DFT results

| Formula | Symmetry | Functional | ΔH_f [eV atom⁻¹] |
|---|---|---|---|
| ordered Ta0.25Nb0.75B | Pmm2 | DFT-r2SCAN | -0.9 |
| Ga2Ni2La | I4/mmm | DFT-r2SCAN | -0.5 |
| Co3Rb3F14 | P-1 | r2SCAN+U | -2.3 |
| CrFeO2 | R-3m | r2SCAN+U | -1.7 |
| stannite Cu2ZnGeS4 | I-42m | r2SCAN+rVV10 | -0.6 |
| Fe3MgO6 | R3 | r2SCAN+U | -1.8 |
| Cs3Co2S5 | C2/m | DFT-r2SCAN | -0.9 |
| Cu2CaO4 | I41/a | DFT-PBE | -1.3 |
| ThSc2CaO6 | R3 | DFT-HSE06 | -3.6 |
| HfONH | Pnma | r2SCAN+D4 | -2.1 |
| Ti2Mn2AuAl | C2/m | DFT-r2SCAN | -0.3 |
| GaInBa | P63mc | DFT-r2SCAN | -0.5 |
| Ru4Cu3CeO12 | Im-3 | r2SCAN+U | -1.5 |
| Ti2NCl2 MXene | - | DFT-PBE | -1.7 |
| Co6Fe6Y | Immm | DFT-PBE | -0.1 |
| Zn6Pt2Ni4Sr3 | I4/mmm | r2SCAN+rVV10 | -0.3 |